{"formula": "BAlNSb", "sg": "Pmm2, #25", "case": "at 3 GPa", "xc": "DFT (PBEsol)", "average DOS within approximately ±0.2 eV of the Fermi level [states/eV per atom]": 0.236, "average band velocity magnitude at E_F [10⁵ m/s]": 7.397}
{"formula": "hexagonal close-packed Os", "xc": "DFT (PBEsol)", "remark": "doubtful", "average DOS within approximately ±0.2 eV of the Fermi level [states/eV per atom]": 0.571}
{"formula": "B2 CoAl", "xc": "DFT (PBE)", "average DOS within approximately ±0.2 eV of the Fermi level [states/eV per atom]": 0.435, "average band velocity magnitude at E_F [10⁵ m/s]": 2.807}
{"formula": "Be", "sg": "P63/mmc", "case": "-0.8% biaxial strain in the (0001) plane", "xc": "AM05", "average DOS within approximately ±0.2 eV of the Fermi level [states/eV per atom]": 0.065, "strain energy E_s [meV/atom]": 0.791, "mean in-plane stress (negative in compression) [GPa]": -3.079}